reaction Ni(CH2CHCH2)(Cp)* → Ni(CH2CHCH2)* + (Cp)* on Ni/Si-terminated NiSi(111) precovered with 5.2 Cl per nm², 1.16 nm² cell | harmonic transition-state theory on r²SCAN+rVV10//rev-vdW-DF2 (remark: the same calculation in rev-vdW-DF2 missed its lab check on clean surfaces' barriers; the saddle has no imaginary mode on a rigid slab; the layer rearranges into a higher form than its reference, and a lower one may exist; the search may have missed a lower arrangement of the layer; DFT didn't follow the whole path; may be too fast, as any rise to the separated fragments isn't counted) | log10 of the forward rate constant in s⁻¹ (200 °C) 5.3 | log10 of the forward rate constant in s⁻¹ (300 °C) 6.2 | log10 of the forward rate constant in s⁻¹ (400 °C) 6.9 | log10 of the reaction probability per collision from the gas (300 °C, if the layer doesn't block it) -4.8
shorted MFM stack of RuAl(110)/o-Hf$_{0.5}$Zr$_{0.5}$O$_{2}$(001) (Pca21)/RuAl(110), 8 cation planes thick, ordered alloy, CsCl-type RuAl strained to fit the film, abrupt single-domain model, polarization counted from cubic fluorite, with 1/2 F added for each outermost cation at its top interface, polarized away from the top interface | r²SCAN+rVV10 (remark: the same calculation in HSE06 missed its lab check) | electron barrier (interface that the polarization points away from) 1.53 eV | electron barrier (interface that the polarization points toward) 1.72 eV | hole barrier (interface that the polarization points away from) 3.09 eV | hole barrier (interface that the polarization points toward) 2.90 eV
ferroelectric orthorhombic hafnium(IV) oxide, Y$_{\mathrm{Hf}}$-H$_{\mathrm{i}}$ pair, charge +1, spin 1/2, about C1 symmetry, nucleus: Y with 8 O at 2.14 to 3.06 Å and 1 H at 2.75 Å, part of the defect, 2.39 Å from the atom with the most spin | DD-PBE0 on HSE06 geometries (remark: the electron may be partly the host's own) | net spin on the atom (in its Voronoi cell) -0.001 electrons
NH$_{3}$-assisted hydrolysis of the Si–N bond in the silicon nitride cluster model Si(NH$_{2}$)$_{2}$F-N(SiH$_{3}$)$_{2}$ in aqueous solution, 3 further explicit waters, etchant at 1 mol/L, associative path | r²SCAN-D4/SMD//B3LYP-D4 (remark: this method missed its lab check) | Gibbs energy of the product complex relative to the separated reactants (25 °C) -49.3 kJ/mol